Simulation summary

DFT-r2SCAN predicts that ZrBi2SrO6 (R-3, No. 148) has a ΔHf of -2.33 eV atom⁻¹.

MACE-MPA-0 (machine-learned potential) gives ScLaPt2Al2 (P-3m1) a V/N of 20.6 Å³ per atom.

DFT-HSE06 predicts that copper indium oxide (Pna21, No. 33) has a calculated band gap Eg of 0.97 eV.

DFT-r2SCAN predicts that Ga3AlC2O2 (Fmm2, No. 42) has a Γ-point frequency of the computational cell's topmost phonon branch of 782.0 cm-1 and a ΔE_mix vs. P-4m2 Al2CO and P-4m2 Ga2CO of -11.99 meV/atom.

PBE0-1/3+SOC predicts that BiTeF (P63mc) has a calculated smallest valence-to-conduction band gap at the same k-point of 2.377 eV.

PBEsol+SOC predicts that PdPt (P-6m2, No. 187) has a N(E) within ~0.2 eV of EF of 1.835 states/eV per atom.

DFT-PBEsol gives CoRhCaP2 (I-4m2, No. 119) (under +1.5% shear between [110] and [001]) a total magnetic moment per atom of 0.11 μB/atom.

r²SCAN+D3(BJ) gives ThCaI2Br4 (C2, No. 5) a ΔHf of -2.13 eV atom⁻¹.

PET-OMat-S (machine-learned potential) gives InTi4C2P (P-6m2, No. 187) a modulus of rigidity (Hill average) of 94.53 GPa, a Young's modulus (Voigt–Reuss–Hill average) of 231.3 GPa, a second-order elastic constant C11 of 258.8 GPa, a second-order elastic constant C12 of 74.02 GPa, a second-order elastic constant C13 of 81.67 GPa and a second-order elastic constant C33 of 264.2 GPa.

DFT-PBEsol predicts that Sc4InGaN2 (P-6m2) (remark: doubtful) has a phonon-limited resistivity along the c axis at 300 K of 566.0 μΩ cm.

DFT-PBEsol gives ScY3Ga2N6 (P3m1) (on the lattice of ScIn3Ga2N6) a calculated smallest valence-to-conduction band gap at the same k-point of 1.888 eV.

DFT-r2SCAN predicts that LaCu2Ni3 (P6/mmm) has a lowest ω_opt(Γ) (< 0 if imaginary) of 50.70 cm-1.